First-principles data

GGA-PBEsol predicts that N substituting for O in CaGd2O4 (Fd-3m) (1 in 16) (remark: doubtful) has a unit-cell edge length a of 9.672 Å, a ⟨d⟩ from the doped site to its 4 NNs of 2.318 Å and a change in average atomic volume of 0.215 %.
GGA-PBEsol predicts that a mercury-for-zinc substitution (site 1 of 2) in Zn2CdMg2O5 (#44) (1/10 substitution) has a substitution energy of 2.5 eV.
GGA-PBEsol predicts that a neutral vacant rhodium site in AuRhHf4 (#123) (supercell size: 24 atoms) has a DOS near EF (about ±0.4 eV) of 0.622 states/eV per atom.
r²SCAN+rVV10 gives Nb4GeSe8 (#12) a V/N of 22 Å³ per atom.
PET-OMat-S (machine-learned potential) predicts that the (110) facet of Ge4C (#12) (t_film = 10.8 Å) has a surface energy σ of 0.8 J m⁻².
DD-r²SCANH gives AlAgTeSe (#24) a calculated VBM–CBM gap of 2.3 eV.
DFT-LDA predicts that a neutral aluminum antisite on the carbon site in Al2C (#194) (supercell size: 54 atoms) has a DOS near EF (about ±0.4 eV) of 0.168 states/eV per atom.
r2SCAN meta-GGA predicts that InNa3P2 (#14) has a ΔHf of -0.5 eV atom⁻¹.
vdW-DF predicts that PbGeO3 (Pm-3m) has a DOS near EF (about ±0.4 eV) of 0.334 states/eV per atom, a G_VRH of 87.26 GPa, a VRH Young's modulus of 211.6 GPa, an elastic constant C11 of 201.5 GPa, an elastic constant C12 of 82.98 GPa and an elastic constant C44 of 113.1 GPa.
GGA-PBEsol gives the (0001) facet of Fe (#166) (t_film = 7.7 Å) an electron work function of 5.3 eV. Experiment gives Fe (γ) a work function of 4.68 eV (relatively uncertain, photoemission).
GGA-PBEsol gives the (100) surface of Ni5Sn (Cmmm) (5.5 Å film) an average nearest-neighbor distance of 2.435 Å, a geometric slab thickness excluding atomic radii of 4.100 Å and a minimum nearest-neighbour distance of 2.355 Å.
HSE06 hybrid DFT gives Ir substituting for Rh (11-fold site) in NbRh5Si (P4/mmm) (1 in 20) a DOS near EF (about ±0.4 eV) of 0.495 states/eV per atom.
HSE06 hybrid DFT predicts that InRbCsBr5 (#47) has a mean bond length at the Rb site for 10-fold coordination of 3.856 Å.
r2SCAN meta-GGA predicts that a copper-for-palladium substitution in PdFr2Br6 (#225) (1/4 substitution) (remark: doubtful: the moment doesn't fit the electron count, so bands are partly filled on this k-mesh) has a calculated widest band gap in the vicinity of the Fermi level of 0.414 eV and a calculated energy gap between occupied and unoccupied states of 0.000 eV.
HSE06 hybrid DFT predicts that the (100) surface of V5Ga3 (I-4m2) (7.3 Å film) has a calculated VBM–CBM gap of 0.0 eV.
HISS+SOC predicts that a thin (11-20)-oriented layer of YMg2As2 (slab thickness of about 11 Å, indexed in the ordered cell, Mg atoms nearest the surface replaced with Al) has a DOS near EF (about ±0.2 eV) of 0.185 states/eV per atom.
HSE06 hybrid DFT gives the (010) surface of Nb2Ni2GeSi (Pmc21) (14.2 Å film) a calculated VBM–CBM gap of 0.0 eV.
BEEF-vdW gives a neutral vacant iodine site (site 1 of 2) in PtBr2I2 (#2) (supercell size: 30 atoms) a net magnetic moment of the simulation cell (spin only) of 0.998 μB and a largest on-site spin moment of 0.209 μB.
rev-vdW-DF2 predicts that a neutral Sr vacancy in BaSrGe2 (Pmc21) (32-atom cell) has a DOS near EF (about ±0.4 eV) of 0.423 states/eV per atom.
r2SCAN meta-GGA gives the (100) facet of tetragonal WCoSr2O6 (t_film = 5.5 Å) (remark: not the ground state) a CBM depth below vacuum of 3.5 eV.
HSE06 hybrid DFT gives the (010) facet of Ga2BP3 (#8) (t_film = 5.4 Å) a calculated VBM–CBM gap of 0.0 eV.
mTASK gives CuPS (Pnma) a DOS near EF (about ±0.4 eV) of 0.036 states/eV per atom.
GGA-PBEsol predicts that the (010) surface of La5IrGa2 (Pbam) (12.1 Å film) has a DOS near EF (about ±0.2 eV) of 1.179 states/eV per atom.
GGA-PBEsol predicts that a cadmium-for-silver substitution in AgC2N2H4S (#2) (1/6 substitution) has a unit-cell edge length a of 6.045 Å, a lattice parameter b of 6.326 Å, a unit-cell parameter c of 7.207 Å, a ⟨d⟩ from the doped site to its 2 NNs of 2.439 Å and a change in average atomic volume of 2.669 %.